DFT results

* methylated amorphous SiO2 (a model of SiOCH), with 2.8 Si-CH3 and 1.4 OH per nm², reaction O-[C4H12NSi]* + RuCp2 → O-Ru(C5H5)* + [C4H12NSi]C5H5 (RuCp2 = bis(cyclopentadienyl)ruthenium) at a full inhibitor layer of bis(dimethylamino)dimethylsilane (bound by SiMe2(NMe2)2 + H* → SiC4H12N* + C2H7N; 0.7 per nm²), 1.45 nm² cell, gas at 10 Pa: transition-state theory on rev-vdW-DF2//r2SCAN+rVV10 (remark: not checked against measurements; a higher saddle may lie on the way; one patch of a glass that a learned potential made; the slab may have a lower form; with estimated vibrations) log10 of the rate constant from the adsorbed state in s⁻¹ at 250 °C -21.2